DFT results

| Formula | Case | Method | Remark | ΔBE of N 1s vs. 3-fold C-coordinated N in gas-phase IMe carbene [eV] |
|---|---|---|---|---|
| a-SiO2 with F coverage of 4.1 nm⁻² | N atom (bonded to 3 C; one of 2 alike) of intact adsorbed 1,3-dimethylimidazol-2-ylidene, adsorbate coverage of 0.69 per nm² | HSE06 ΔSCF on r²SCAN+rVV10 geometries | not checked against measurements; one small patch, and a learned potential made the glass; the surface is metastable, as it has a lower form | 1.51 |